Computed values

Calculations on Y$_{2}$SiO$_{5}$(10$\bar{1}$) [C2/c] on top of ScVO$_{4}$(100) [I4$_{1}$/amd] with r²SCAN+rVV10 yield an interfacial work of separation of 1.33 J/m², a shortest nearest-neighbor distance across the interface of 2.16 Å and an interfacial dipole shift of -1.31 eV.

Calculations on Tb(10$\bar{1}$0) [P6$_{3}$/mmc] on top of Ba$_{2}$ZnO$_{3}$(001) [C2/c] with r²SCAN+rVV10 (remark: this method failed a lab check: work of separation) yield an interfacial work of separation of 1.44 J/m².

With r²SCAN+rVV10, we obtain for spinel-type ZnGa$_{2}$O$_{4}$(001) covered by Mo(110) (remark: this method failed a lab check: a work of adhesion's change between two substrates) an interfacial work of separation of 1.63 J/m², an adhesion work (no more than twice the surface energy of the metal) of 1.63 J/m² and a wetting angle θ of 121 deg.

Calculations on Fm-3m TiN(100) on P63/mmc InSe(0001) with r²SCAN+rVV10 (remark: this method failed a lab check: work of separation) yield an interfacial work of separation of 0.52 J/m².

Calculations on TiSi$_{2}$(001) [Cmcm] on top of NbAs$_{2}$(20$\bar{1}$) [C2/m] with r²SCAN+rVV10 yield an interfacial work of separation of 2.26 J/m², a shortest nearest-neighbor distance across the interface of 2.43 Å and a contact potential difference (CPD) of -0.55 eV.

Calculations on MoO$_{3}$(100) [Pnma] on top of CdS(100) [F$\bar{4}$3m] with r²SCAN+rVV10 yield an interfacial work of separation of 0.29 J/m², a shortest nearest-neighbor distance across the interface of 2.49 Å and an interfacial dipole shift of 1.36 eV.

Calculations on R-3m Ba3Nb2O8(0001) on R-3m YOF(0001) with r²SCAN+rVV10 yield an interfacial work of separation of 0.27 J/m², a shortest nearest-neighbor distance across the interface of 2.77 Å and an interfacial dipole shift of -0.25 eV.

With r²SCAN+rVV10, we obtain for CoAl(110) on TiSi2(111) (C49 structure) an interfacial work of separation of 3.14 J/m², an adhesion work (no more than twice the surface energy of the metal) of 3.14 J/m², a wetting angle θ of 80 deg and an interface spacing of 1.75 Å.

With r²SCAN+rVV10, we obtain for Ni$_{3}$Sn$_{4}$(100) [C2/m] on top of HfN(100) [Fm$\bar{3}$m] an interfacial work of separation of 2.90 J/m², a shortest nearest-neighbor distance across the interface of 1.90 Å and a contact potential difference (CPD) of 2.10 eV.

With r²SCAN+rVV10, we obtain for Fm-3m NbN(100) on I4/mmm Pt2Si(100) an interfacial work of separation of 2.11 J/m², a shortest nearest-neighbor distance across the interface of 2.55 Å and a contact potential difference (CPD) of -2.22 eV.

With r²SCAN+rVV10, we obtain for RbAlF$_{4}$(100) [P4/mbm] on top of GaN(10$\bar{1}$0) [P6$_{3}$mc] an interfacial work of separation of 0.90 J/m², a shortest nearest-neighbor distance across the interface of 1.86 Å and an interfacial dipole shift of -0.22 eV.

Calculations on Ag$_{2}$ZnSiO$_{4}$(010) [Pc] on top of CaMg$_{2}$N$_{2}$(10$\bar{1}$1) [P$\bar{3}$m1] with r²SCAN+rVV10 yield an interfacial work of separation of 1.62 J/m², a shortest nearest-neighbor distance across the interface of 1.92 Å and an interfacial dipole shift of 1.75 eV.

Calculations on SnO2-terminated cubic perovskite-type BaSnO$_{3}$(001) covered by Ag(001) with r²SCAN+rVV10 (remark: this method failed a lab check: a work of adhesion's change between two substrates) yield an interfacial work of separation of 1.23 J/m², an adhesion work (no more than twice the surface energy of the metal) of 1.23 J/m² and a wetting angle θ of 93 deg.

With r²SCAN+rVV10, we obtain for CuMnAs(100) [P4/nmm] on top of CuPN$_{2}$(110) [I$\bar{4}$2d] (remark: this method failed a lab check: work of separation) an interfacial work of separation of 1.90 J/m².

Calculations on SrCl$_{2}$(110) [Fm$\bar{3}$m] on top of InSe(0001) [P6$_{3}$/mmc] with r²SCAN+rVV10 yield an interfacial work of separation of 0.25 J/m², a shortest nearest-neighbor distance across the interface of 3.33 Å and an interfacial dipole shift of -0.08 eV.

Calculations on RuB$_{2}$(001) [Pmmn] on top of PdSe$_{2}$(001) [Pbca] with r²SCAN+rVV10 (remark: this method failed a lab check: work of separation) yield an interfacial work of separation of 1.71 J/m².

With r²SCAN+rVV10, we obtain for Pb$_{2}$O$_{3}$(100) [P2$_{1}$/c] on top of CdZnTe$_{2}$(100) [P$\bar{4}$m2] [zincblende (110)] an interfacial work of separation of 0.30 J/m², a shortest nearest-neighbor distance across the interface of 2.27 Å and an interfacial dipole shift of -1.14 eV.

With r²SCAN+rVV10, we obtain for HfN(100) [Fm$\bar{3}$m] on top of CdTe(110) [F$\bar{4}$3m] (remark: this method failed a lab check: work of separation) an interfacial work of separation of 1.12 J/m².

Calculations on matlockite-type LaOCl(001) covered by Ni(001) with r²SCAN+rVV10 (remark: this method failed a lab check: a work of adhesion's change between two substrates) yield an interfacial work of separation of 0.79 J/m², an adhesion work (no more than twice the surface energy of the metal) of 0.79 J/m² and a wetting angle θ of 137 deg.

With r²SCAN+rVV10, we obtain for AuSn(10$\bar{1}$0) [P6$_{3}$/mmc] on top of InGaAs$_{2}$(112) [P$\bar{4}$m2] [zincblende (110)] (remark: this method failed a lab check: work of separation) an interfacial work of separation of 1.16 J/m².

With r²SCAN+rVV10, we obtain for fluorite-type NiSi$_{2}$(111) covered by Al(111) (remark: this method failed its lab check) an interfacial work of separation of 1.88 J/m², an adhesion work (no more than twice the surface energy of the metal) of 1.88 J/m² and a wetting angle θ of 34 deg.

Calculations on OsSb$_{2}$(110) [Pnnm] on top of MoTe$_{2}$(0001) [P6$_{3}$/mmc] with r²SCAN+rVV10 yield an interfacial work of separation of 0.41 J/m², a shortest nearest-neighbor distance across the interface of 3.50 Å and an interfacial dipole shift of -0.09 eV.

With r²SCAN+rVV10, we obtain for Ti$_{2}$AlC(0001) [P6$_{3}$/mmc] on top of HfMo$_{2}$(111) [Fd$\bar{3}$m] an interfacial work of separation of 5.41 J/m², a shortest nearest-neighbor distance across the interface of 2.78 Å and a contact potential difference (CPD) of 0.04 eV.

With r²SCAN+rVV10, we obtain for AlGaN$_{2}$(110) [Pmc2$_{1}$] [wurtzite (10-10)] on top of LaCuO$_{2}$(01$\bar{1}$2) [R$\bar{3}$m] an interfacial work of separation of 1.63 J/m², a shortest nearest-neighbor distance across the interface of 1.77 Å and an interfacial dipole shift of 1.13 eV.

With r²SCAN+rVV10, we obtain for AuSn(10$\bar{1}$1) [P6$_{3}$/mmc] on top of Ba$_{2}$HfS$_{4}$(001) [I4/mmm] (remark: this method failed a lab check: work of separation) an interfacial work of separation of 0.79 J/m².

Calculations on Nb$_{5}$N$_{6}$(10$\bar{1}$2) [P6$_{3}$/mcm] on top of Ca$_{2}$GeO$_{4}$(100) [Pnma] with r²SCAN+rVV10 (remark: this method failed a lab check: work of separation) yield an interfacial work of separation of 1.41 J/m².

Calculations on CoGa$_{3}$(001) [P4$_{2}$/mnm] on top of CdS(110) [F$\bar{4}$3m] with r²SCAN+rVV10 (remark: this method failed a lab check: work of separation) yield an interfacial work of separation of 1.21 J/m².

With r²SCAN+rVV10, we obtain for P63/mmc Ti2AlN(10-10) on Pnma NiSi(001) an interfacial work of separation of 2.48 J/m², a shortest nearest-neighbor distance across the interface of 1.86 Å and a contact potential difference (CPD) of -0.61 eV.

With r²SCAN+rVV10, we obtain for MnP-type IrSi(010) covered by Fe(110) an interfacial work of separation of 4.44 J/m², an adhesion work (no more than twice the surface energy of the metal) of 4.44 J/m², a wetting angle θ of 56 deg and an interface spacing of 1.97 Å.

With r²SCAN+rVV10, we obtain for Fm-3m ThN(100) on Fm-3m BaF2(111) (remark: this method failed a lab check: work of separation) an interfacial work of separation of 0.86 J/m².

Calculations on KCl(100) [Fm$\bar{3}$m] on top of TiCoSb(110) [F$\bar{4}$3m] with r²SCAN+rVV10 yield an interfacial work of separation of 0.41 J/m², a shortest nearest-neighbor distance across the interface of 2.31 Å and an interfacial dipole shift of -2.44 eV.

With r²SCAN+rVV10, we obtain for P63/mmc Pt2B(0001) on I-42m Cu2HgGeS4(110) (remark: this method failed a lab check: work of separation) an interfacial work of separation of 1.74 J/m².